Al2PAs (P3m1), +3% biaxial strain in the (0001) plane, other dimensions held; MACE-MPA-0 (machine-learned potential); strain energy Es 23.88 meV atom⁻¹; average in-plane stress (tensile positive) 5.457 GPa
ZrBr4 (P2/c), +3% biaxial strain in the (001) plane; LDA; strain energy Es 4.603 meV atom⁻¹; average in-plane stress (tensile positive) 0.745 GPa
WTiO5 (Pm), -3.6% uniaxial strain along [001]; PBEsol; strain energy Es 9.660 meV atom⁻¹; uniaxial tensile stress (negative in compression) -7.185 GPa
xenotime YPO4, +6.75% shear strain between [100] and [001]; LDA; strain energy Es 13.03 meV atom⁻¹; shear stress component 5.348 GPa
Si5C (I-4m2), -1% uniaxial strain along [001]; Tersoff (force field) (remark: doubtful: it relaxed to a cell whose proportions differ from the given one's by over 8%); strain energy Es 0.584 meV atom⁻¹; uniaxial tensile stress (negative in compression) -1.150 GPa
hexagonal Gd2O3, +1% biaxial strain in the (0001) plane; PET-OMat-S (machine-learned potential); strain energy Es 2.317 meV atom⁻¹; average in-plane stress (tensile positive) 2.515 GPa
cubic perovskite MgKF3, +3% biaxial strain in the (001) plane, other dimensions held; PBEsol; strain energy Es 10.71 meV atom⁻¹; average in-plane stress (tensile positive) 4.471 GPa
NaO (P-62m), -0.8% biaxial strain in the (11-20) plane; LDA; strain energy Es 0.651 meV atom⁻¹; average in-plane stress (tensile positive) -1.155 GPa
AlInO3 (R32), -1% biaxial strain in the (10-10) plane; PET-MAD-S 1.6 (machine-learned potential); strain energy Es 2.180 meV atom⁻¹; average in-plane stress (tensile positive) -3.446 GPa
SnZnCu2S4 (I-4), +3% biaxial strain in the (001) plane, other dimensions held; PET-OMat-S (machine-learned potential); strain energy Es 15.48 meV atom⁻¹; average in-plane stress (tensile positive) 3.802 GPa
TiZrBa2O6 (Fm-3m), +1% uniaxial strain along [001]; optB88-vdW (remark: doubtful: it includes the strain energy of another functional's geometry); strain energy Es -1.888 meV atom⁻¹
Zn4TeSSe2 (P3m1), -1% biaxial strain in the (0001) plane; PET-OMAD-S (machine-learned potential); strain energy Es 1.794 meV atom⁻¹; average in-plane stress (tensile positive) -1.272 GPa
BaCsI3 (Pnma), -2.25% uniaxial strain along [001]; MACE-MPA-0+D3(BJ) (machine-learned potential); strain energy Es 0.753 meV atom⁻¹; uniaxial tensile stress (negative in compression) -0.229 GPa
Cd2SSe (P-4m2), +1% uniaxial strain along [100]; PBE; strain energy Es 0.311 meV atom⁻¹; uniaxial tensile stress (negative in compression) 0.452 GPa
GaInS2 (P-6m2), +2.25% biaxial strain in the (0001) plane; PET-OMat-S+D3(BJ) (machine-learned potential); strain energy Es 7.687 meV atom⁻¹; average in-plane stress (tensile positive) 2.269 GPa
marcasite-type FeSe2 (Pnnm), +1.2% uniaxial strain along [010]; LDA (remark: doubtful); strain energy Es 2.278 meV atom⁻¹; uniaxial tensile stress (negative in compression) 3.803 GPa